Simulation summary

| compound | space group | case | functional | remark | surface energy [J/m2] |
|---|---|---|---|---|---|
| Ba₃CIr (001) surface | Immm | - | r2SCAN+rVV10 | - | 0.28 |
| ClIn (111) surface | Cmcm | - | r2SCAN+rVV10 | - | 0.20 |
| CdO₄Te (010) surface | P2₁/c | - | r2SCAN+rVV10 | - | 1.25 |
| Cs₂Mg₂O₁₂S₃ (0001) surface | P3 | - | DFT-r2SCAN | - | 0.23 |
| Po₃Sc₂ (0001) surface | R3̄m | - | r2SCAN+rVV10 | - | 0.16 |
| B₆O₁₂Tl₂Zr (0001) surface | R3̄ | - | r2SCAN+rVV10 | - | 0.29 |
| half-Heusler LaPtBi | F-43m | (100) surface, another cut | r2SCAN+rVV10 | - | 1.10 |
| La₂Te₃Th (001) surface | Immm | - | r2SCAN+rVV10 | - | 0.58 |
| KNi₄Se₂ (010) surface | Cmmm | - | DFT-PBE | - | 0.27 |
| Li₂PdSb (331) surface | Fm3̄m | - | DFT-r2SCAN | - | 0.57 |
| LiBaPt | P63/mmc | (0001) surface | DFT-PBE | - | 0.52 |
| ordered W₀.₂₅Mo₁.₇₅N₃ (112) surface | Cm | - | DFT-r2SCAN | - | 2.50 |
| cubic BaO₃Zr (211) surface | - | - | r2SCAN+rVV10 | - | 1.64 |
| LiPdTe (331) surface | F4̄3m | - | r2SCAN+rVV10 | - | 0.80 |
| Sr2Ga3Al | P-6m2 | (10-12) surface | DFT-r2SCAN | - | 0.83 |
| Tc₂WZr (100) surface | Fm3̄m | - | r2SCAN+rVV10 | - | 3.42 |
| C₂La₂Te (010) surface | Cmcm | - | r2SCAN+rVV10 | - | 0.99 |
| KSiHS | Pnma | (201) surface | r2SCAN+rVV10 | perhaps lowered by a distortion | 0.46 |
| B₆Ga₃Mg₄ (0001) surface | R3̄m | - | DFT-r2SCAN | - | 0.67 |
| LaCuSi | P63/mmc | (10-12) surface | DFT-r2SCAN | - | 1.09 |
| LaRuSi (001) surface | P4/nmm | - | DFT-PBE | - | 0.41 |
| Heusler PbPd₂Yb (100) surface | - | - | r2SCAN+rVV10 | - | 1.47 |
| Ba4IrPt3 | P-3m1 | (10-10) surface | DFT-r2SCAN | - | 0.61 |
| α-NbO₅P (001) surface | - | - | r2SCAN+rVV10 | - | 0.59 |
| ThCu2 | P6/mmm | (0001) surface | DFT-PBE | - | 1.34 |
| As₂Ti (010) surface | Pnnm | - | DFT-r2SCAN | - | 1.00 |
| CuN₂Ti (112̄2) surface | P6₃/mmc | a different cut | DFT-r2SCAN | - | 0.16 |
| scheelite-type F₄LiSc (001) surface | - | - | DFT-r2SCAN | - | 0.54 |
| AlB2-type Ni₂Th (101̄1) surface | - | ISPIN = 1 | DFT-PBE | - | 1.20 |
| BPa₃Sn (110) surface | Pm3̄m | - | r2SCAN+rVV10 | - | 1.79 |
| RhSm (211) surface | Pm3̄m | - | DFT-PBE | - | 1.17 |
| PtAg2 | P-3m1 | (0001) surface | DFT-r2SCAN | - | 1.09 |